DFT results

AcOF in R-3m; r2SCAN; number of 6d electrons per actinium atom in filled states: 1.0; Ac 6d-band center vs. VBM (occupied states): -2.27 eV; number of 5f electrons per actinium atom in filled states: 0.4; Ac 5f-band center vs. VBM (occupied states): -1.82 eV; number of 2p electrons per oxygen atom in filled states: 4.7; O 2p-band center vs. VBM (occupied states): -1.03 eV
Mg3MnO4 in Cmmm; r2SCAN+U; number of 3d electrons per manganese atom in filled states: 5.2; Mn 3d-band center vs. VBM (occupied states): -2.68 eV; number of 2p electrons per oxygen atom in filled states: 5.5; O 2p-band center vs. VBM (occupied states): -3.90 eV